First-principles data

r²SCAN+D4 gives the MgZn3O4 (100) surface (space group I4/mmm) (film thickness 4.3 Å) a surface energy of 1.06 J/m².
LDA predicts that the (100) surface of MgSO4 (space group I-4) (10.4 Å film) has a calculated smallest direct gap of 4.672 eV.
N12-SX predicts that Al6Ge5 (space group R-3c) has a calculated widest gap near the Fermi level of 0.804 eV and a calculated gap between filled and empty levels of 0.804 eV.
optPBE-vdW gives phosphorus-site arsenic (6-fold site) in LaCo5P3 (space group Cmcm) (substituted fraction x = 1/12) a density of states within about 0.4 eV of the Fermi level of 0.803 states/eV per atom.
HSE06 gives the SrPb2Te3 (11-20) surface (space group P-3m1) (film thickness 4.6 Å) a calculated smallest direct gap of 2.638 eV.
PET-OMat-S+D3(BJ) (machine-learned potential) predicts that HfTiSnSe3S3 (space group Cm) has a volume of 22.4 Å³ per atom.
vdW-DF3-opt1 gives the (100) surface of HfVGe (space group P4/nmm) (3.7 Å film) a density of states within about 0.2 eV of the Fermi level of 1.267 states/eV per atom.
mBEEF gives the Pt2Ag (001) surface (space group P21/m) (film thickness 8.3 Å) a work function of 4.68 eV.
r2SCAN predicts that Co3Si (space group Pmmn) has a density of states within about 0.2 eV of the Fermi level of 0.986 states/eV per atom, a spin polarisation near the Fermi level of -62.98 % and a largest spin moment on one atom of 1.503 μB.
HSE06 predicts that the (110) surface of Ba4SbBr5 (space group C2/m) (9.5 Å film) has a mean distance to the nearest neighbour of 3.239 Å, a distance between the film's outermost nuclei of 8.374 Å and a shortest distance between two atoms of 3.191 Å.
PET-OMat-S (machine-learned potential) predicts that Ta6NiGe2 (space group P-62m) has a shear modulus (Hill average) of 81.69 GPa, a Young's modulus (Hill average) of 214.9 GPa, an elastic constant C11 of 309.4 GPa, an elastic constant C12 of 135.7 GPa, an elastic constant C13 of 151.9 GPa and an elastic constant C33 of 253.6 GPa.
SG4 gives MgInBi (space group F-43m) an energy of formation of -0.05 eV per atom.
r²SCAN+SOC predicts that the Ta4W3 (010) surface (space group Cm) (film thickness 8.0 Å) has a density of states within about 0.2 eV of the Fermi level of 0.797 states/eV per atom.
r2SCAN gives the (100) surface of GdPd2Si (space group Pnma) (7.3 Å film) a calculated band gap of 0.00 eV.
r2SCAN predicts that the BaMgCu2 (10-10) surface (space group P63/mmc) (film thickness 7.8 Å) (remark: doubtful) has a density of states within about 0.2 eV of the Fermi level of 0.454 states/eV per atom.
r2SCAN predicts that a neutral vacancy on the molybdenum sublattice in TaNb2Mo2Si10 (space group Fmmm) (supercell of 45 atoms) has a density of states within about 0.4 eV of the Fermi level of 0.339 states/eV per atom.
HSE06 predicts that beta-LiSn has a density of states within about 0.4 eV of the Fermi level of 0.222 states/eV per atom.
PBE0 predicts that a neutral vacancy on the oxygen sublattice (4-fold site) in Sr2Sc2O5 (space group C2/m) (supercell of 36 atoms) has a calculated widest gap near the Fermi level of 3.360 eV and a calculated gap between filled and empty levels of 2.389 eV.
r2SCAN gives Na2MoCl6 (space group P-31m) a volume of 24.2 Å³ per atom.
BEEF-vdW predicts that a neutral vacancy on the zinc sublattice (site 1 of 3) in La2Zn4InGa3 (space group P-4m2) (supercell of 30 atoms) has a density of states within about 0.4 eV of the Fermi level of 0.381 states/eV per atom.
rev-vdW-DF2 predicts that TiMo2NbTe4Se4 (space group Pm) has a density of states within about 0.4 eV of the Fermi level of 0.644 states/eV per atom and an energy of mixing from TiMo2NbSe8 and TiMo2NbTe8 in the Pmm2 structure of -0.566 meV/atom.
PBEsol gives HfTiNi (space group Pnma) a density of states within about 0.4 eV of the Fermi level of 0.986 states/eV per atom.
r2SCAN predicts that a neutral vacancy on the zinc sublattice in MgCdZn2O4 (space group P-42m) (supercell of 32 atoms) has a calculated widest gap near the Fermi level of 1.395 eV and a calculated gap between filled and empty levels of 0.000 eV.
HSE06 gives the (11-20) surface of CdZn2S2Se (space group R3m) (9.8 Å film) a calculated smallest direct gap of 2.723 eV.
PBEsol predicts that gold-site arsenic in TiAu4 (space group C2/m) (substituted fraction x = 1/24) has a substitution energy of 1.06 eV.
r2SCAN predicts that tin-site lithium in paolovite (Pd2Sn) (substituted fraction x = 1/8) has a lattice constant a of 5.667 Å, a lattice constant b of 4.244 Å, a lattice constant c of 8.199 Å, a mean distance from the doped site to its 10 nearest neighbours of 2.761 Å and a change in volume per atom of -2.206 %.
PBEsol predicts that scandium-site magnesium (site 1 of 3) in Sc5IrZn4 (space group P4/mmm) (substituted fraction x = 1/20) has a substitution energy of 0.41 eV.
r²SCAN+D3(BJ) gives a sheet of Sn2O3 (space group C2/m) (2 layers) (remark: doubtful) a hole mass (harmonic mean over directions) of 1.232 m_e.
SOGGA predicts that TiRh2Al3 (space group P4/mmm) has a density of states within about 0.2 eV of the Fermi level of 0.418 states/eV per atom.
HSE06+D3 gives an atomically thin sheet of CdHgAsBr (space group Pmma) (2-layer-thick film) a calculated band gap of 1.98 eV.
TASK predicts that an atomically thin sheet of Mg2VBr6 (space group C2/m) (1L) has a calculated band gap of 2.30 eV.
MACE-MPA-0 (machine-learned potential) gives CoAg2Al2 (space group R3m) a volume of 15.3 Å³ per atom.